First-principles data

r2SCAN ΔSCF on r2SCAN+rVV10 geometries gives a C atom (in C12H33HfN4, which has no bond to the surface; bonded to 2 H, N and C; C-N 1.50 Å, C-C 1.51 Å; one of 3 alike) of reacted Hf(NEtMe)4 (turned into C12H33HfN4 (with H from the slab, with no bond to the surface)) on (0001) surface of ruthenium with every fcc hollow occupied by one hydrogen atom (surface coverage 0.63 nm⁻²) (remark: its lab check passed, but had no case like this; other products may be lower; the hole is probably overscreened in this small cell) a C 1s core-level binding energy relative to EF (calibrated against one experimental peak) of 286.67 eV.

r2SCAN ΔSCF on r2SCAN+rVV10 geometries gives a C atom (bonded to 3 H, and to Ir of the surface) of intact adsorbed CH3 on 0.25 ML O(fcc)/Ir(111)-(2×2) (surface coverage 0.98 nm⁻²) a C 1s core-level binding energy relative to EF (calibrated against one experimental peak) of 282.35 eV.

r2SCAN ΔSCF on r2SCAN+rVV10 geometries gives a C atom (bonded to 3 H and C; one of 2 alike) of intact adsorbed iPrOH on clean In0.5Ga0.5As(110) slab (surface coverage 0.69 nm⁻²) (remark: its lab check passed, but had no case like this; the alloy is an ordered stand-in) a C 1s core ionization energy (relative to the vacuum level of the surface with no adsorbate, calibrated using one experimental peak) of 290.17 eV.

PBEsol ΔSCF on r2SCAN+rVV10 geometries gives a C atom (bonded to 3 H and N; one of 4 alike) of intact adsorbed SiMe2(NMe2)2 on adsorbate-free (100) surface of Si0.5Ge0.5 with p(2×2)-ordered tilted dimers (surface coverage 0.82 nm⁻²) (remark: its lab check passed, but had no case like this; one random arrangement of the alloy; at best metastable, as a reacted form is lower) a C 1s core ionization energy (relative to the vacuum level of the surface with no adsorbate, calibrated using one experimental peak) of 291.73 eV.

PBEsol ΔSCF on r2SCAN+rVV10 geometries predicts that a C atom (in C2H5S; bonded to 3 H and C) of reacted EtSH (split into C2H5S (on La) and H (on O)) on bare hexagonal La2O3(0001) (coverage 0.83 per nm²) (remark: its lab check passed, but had no case like this; other products may be lower; a little less sure, as it converged slowly) has a C 1s core ionization energy (relative to the vacuum level of the surface with no adsorbate, calibrated using one experimental peak) of 289.44 eV.

PBEsol ΔSCF on r2SCAN+rVV10 geometries gives a C atom (in C5MoO5; bonded to O and Mo, and to 3 Ni of the surface; one of 3 alike) of reacted Mo(CO)6 (split into C5MoO5 (on Ni) and CO (on Ni)) on pristine Ni(111) (surface coverage 1.20 nm⁻²) (remark: its lab check passed, but had no case like this; other products may be lower) a C 1s core-level binding energy relative to EF (calibrated against one experimental peak) of 285.39 eV.

r2SCAN ΔSCF on r2SCAN+rVV10 geometries predicts that a C atom (in CHO2; bonded to H and 2 O) of reacted HCOOH (split into CHO2 (on In) and H (on O)) on hydroxylated bixbyite In2O3(111), with 3.4 bridging OH per nm² (coverage 0.56 per nm²) (remark: other products may be lower; less sure, as electrons probably drifted into a level that the hole pulls down) has a C 1s core ionization energy (relative to the vacuum level of the surface with no adsorbate, calibrated using one experimental peak) of 293.06 eV.

PBEsol ΔSCF on r2SCAN+rVV10 geometries gives a surface C atom (bonded to 3 C, and to O of the adsorbate; 0.1 Å above the adsorbate-free surface's top heavy atom) beside intact adsorbed MoO2Cl2 on bare diamond(100), with symmetric dimers (2×1) (surface coverage 0.99 nm⁻²) (remark: its lab check passed, but had no case like this; partly dissociated, with a bond stretched by over 18%) a C 1s core ionization energy (relative to the vacuum level of the surface with no adsorbate, calibrated using one experimental peak) of 292.18 eV and a carbon 1s core-electron binding energy shift (ΔCEBE) from the same level in the substrate of 1.11 eV.

PBEsol ΔSCF on r2SCAN+rVV10 geometries gives a C atom (bonded to O and W, and to N of the surface; C-O 1.29 Å, C-W 2.20 Å, C-surface N 1.44 Å) of intact adsorbed W(CO)6 on clean AlN(10-10) slab (surface coverage 1.08 nm⁻²) (remark: its lab check passed, but had no case like this; at best metastable, as a reacted form is lower; a bond of the surface opens; less sure, as electrons probably drifted into a level that the hole pulls down) a C 1s core ionization energy (relative to the vacuum level of the surface with no adsorbate, calibrated using one experimental peak) of 291.28 eV.

r2SCAN ΔSCF on r2SCAN+rVV10 geometries predicts that a C atom (in C5MoO5; bonded to O and Mo, and to 3 Co of the surface) of the adsorbed product of the step Mo(CO)6 → Mo(CO)5* + CO* on pristine Co(0001) (surface coverage 1.19 nm⁻²) (remark: its lab check passed, but had no case like this; the product may have lower forms) has a C 1s core-level binding energy relative to EF (calibrated against one experimental peak) of 285.20 eV.

HSE06 ΔSCF on r2SCAN+rVV10 geometries predicts that a C atom (bonded to 2 H, O and C; one of 5 alike) of intact adsorbed Nb(OEt)5 on hydroxylated α-Al2O3 (0001) facet with bridge-bonded OH at a surface concentration of 15.3/nm² (surface coverage 0.73 nm⁻²) (remark: its lab check passed, but had no case like this) has a C 1s core ionization energy (relative to the vacuum level of the surface with no adsorbate, calibrated using one experimental peak) of 290.81 eV.

r2SCAN ΔSCF on r2SCAN+rVV10 geometries predicts that a surface C atom (bonded to 3 Si, and to C of the adsorbate; 0.1 Å above the adsorbate-free surface's top heavy atom) beside intact adsorbed acetic acid on clean (11-20) surface of the 4H polytype of SiC (surface coverage 0.93 nm⁻²) (remark: at best metastable, as a reacted form is lower) has a C 1s core ionization energy (relative to the vacuum level of the surface with no adsorbate, calibrated using one experimental peak) of 289.00 eV, a carbon 1s core-electron binding energy shift (ΔCEBE) from the same level in the substrate of 1.19 eV, an initial-state contribution to the C 1s core-level shift relative to the substrate peak of 1.16 eV and a final-state relaxation term in BE(C 1s) − BE(substrate C 1s) of 0.03 eV.

RPBE ΔSCF on r2SCAN+rVV10 geometries gives a C atom (in C5MoO5; bonded to O, and to 3 Pd of the surface) of reacted Mo(CO)6 (split into C5MoO5 (on Pd) and CO (on Pd)) on pristine Pd(111) (surface coverage 0.95 nm⁻²) (remark: its lab check passed, but had no case like this; other products may be lower) a C 1s core-level binding energy relative to EF (calibrated against one experimental peak) of 285.56 eV.

RPBE ΔSCF on r2SCAN+rVV10 geometries gives a C atom (bonded to 3 H and C; one of 3 alike) of intact adsorbed AlEt3 on clean (100) facet of the cubic polymorph of TaN (distorted structure) (surface coverage 0.65 nm⁻²) (remark: its lab check passed, but had no case like this; the thin slab distorts; the surface is metastable, as it has a lower form; the slab is probably too thin, so it may be 0.4 eV off) a C 1s core-level binding energy relative to EF (calibrated against one experimental peak) of 285.55 eV.

r2SCAN ΔSCF on r2SCAN+rVV10 geometries predicts that a C atom (bonded to 3 H and S) of intact adsorbed MeSH on bare Rh(111) (coverage 1.01 per nm²) (remark: its lab check passed, but had no case like this; at best metastable, as a reacted form is lower) has a C 1s core-level binding energy relative to EF (calibrated against one experimental peak) of 284.99 eV.

PBEsol ΔSCF on r2SCAN+rVV10 geometries gives a C atom (in C3NiO3; bonded to O and Ni) of the adsorbed product of the step Ni(CO)4 → Ni(CO)3* + CO* on pristine Pt(111) (surface coverage 0.94 nm⁻²) (remark: its lab check passed, but had no case like this; the program warned about the relaxation's electronic state; the product may have lower forms) a C 1s core-level binding energy relative to EF (calibrated against one experimental peak) of 286.06 eV.

r2SCAN ΔSCF on r2SCAN+rVV10 geometries gives a C atom (in C6H15O3Si; bonded to 3 H and C; one of 3 alike) of reacted Si(OEt)4 (split into C6H15O3Si (on Hf and O) and C2H5O (on Hf)) on fluorinated m-HfO2(001) with 7.6 bridging F/nm² (surface coverage 0.95 nm⁻²) (remark: its lab check passed, but had no case like this; one of several forms of this termination; the surface is metastable, as it has a lower form; other products may be lower) a C 1s core ionization energy (relative to the vacuum level of the surface with no adsorbate, calibrated using one experimental peak) of 290.79 eV.

PBEsol ΔSCF on r2SCAN+rVV10 geometries predicts that a C atom (in C2H7GaNO; bonded to 3 H and N; one of 2 alike) of the adsorbed product of the step O-Ga(NMe2)2* + H2O → O-Ga(NMe2)(OH)* + HNMe2 (earlier: Ga(NMe2)3 monomer binds at O-H and loses NMe2 as HNMe2) on amorphous InGaZnO4 with 6.9 OH groups/nm² (surface coverage 0.86 nm⁻²) (remark: its lab check passed, but had no case like this; one small patch, and a learned potential made the glass; the surface is metastable, as it has a lower form; the product may have lower forms) has a C 1s core ionization energy (relative to the vacuum level of the surface with no adsorbate, calibrated using one experimental peak) of 290.81 eV.

PBEsol ΔSCF on r2SCAN+rVV10 geometries gives a C atom (in C2H5S; bonded to 3 H and C) of reacted EtSH (split into C2H5S (on Zn) and H2O (with OH from the slab, with no bond to the surface)) on ZnO(10-10) (wurtzite), hydroxylated, with 3.0 terminal OH/nm², 3.0 bridging OH/nm² and 3.0 H2O/nm² (surface coverage 0.75 nm⁻²) (remark: its lab check passed, but had no case like this; other products may be lower) a C 1s core ionization energy (relative to the vacuum level of the surface with no adsorbate, calibrated using one experimental peak) of 289.20 eV.

r2SCAN ΔSCF on r2SCAN+rVV10 geometries predicts that a C atom (in C8H21N2Si; bonded to N and 3 C; one of 2 alike) of reacted SiH2(NHtBu)2 (split into C8H21N2Si (on O) and H (on Mo)) on Mo(110), with half a layer of O in threefold hollows (2×1) (coverage 0.55 per nm²) (remark: its lab check passed, but had no case like this; other products may be lower) has a C 1s core-level binding energy relative to EF (calibrated against one experimental peak) of 286.33 eV.

PBEsol ΔSCF on r2SCAN+rVV10 geometries gives a C atom (in C12H10Co2O6; bonded to 2 C and 2 Co) of reacted dicobalt hexacarbonyl tert-butylacetylene (rearranged) on pristine Al(111) (surface coverage 0.91 nm⁻²) (remark: its lab check passed, but had no case like this; other products may be lower; a charge-transfer final state, so the main line may lie higher) a C 1s core-level binding energy relative to EF (calibrated against one experimental peak) of 284.31 eV.

HSE06 ΔSCF on r2SCAN+rVV10 geometries predicts that a C atom (bonded to H and 2 C) of intact adsorbed hexafluoroacetylacetone (enol) on bare, unpassivated (101) surface of the anatase polymorph of TiO2 (surface coverage 0.86 nm⁻²) (remark: its lab check passed, but had no case like this; at best metastable, as a reacted form is lower) has a C 1s core ionization energy (relative to the vacuum level of the surface with no adsorbate, calibrated using one experimental peak) of 289.86 eV.

r2SCAN ΔSCF on r2SCAN+rVV10 geometries predicts that a C atom (in C6H18N3Si; bonded to 3 H and N; one of 6 alike) of the adsorbed product of the step N-H* + SiH(NMe2)3 → N-Si(NMe2)3* + H2 on β-Si3N4(0001) with 6.0 NH2 and 6.0 NH per nm² (coverage 0.67 per nm²) (remark: its lab check passed, but had no case like this; the product may have lower forms) has a C 1s core ionization energy (relative to the vacuum level of the surface with no adsorbate, calibrated using one experimental peak) of 290.04 eV.

r2SCAN ΔSCF on r2SCAN+rVV10 geometries gives a C atom (bonded to 2 H and 2 C; one of 3 alike) of intact adsorbed Y(EtCp)3 on α-cristobalite SiO2(101) with 4.9 Q³ silanols/nm² (surface coverage 0.61 nm⁻²) (remark: its lab check passed, but had no case like this) a C 1s core ionization energy (relative to the vacuum level of the surface with no adsorbate, calibrated using one experimental peak) of 290.03 eV.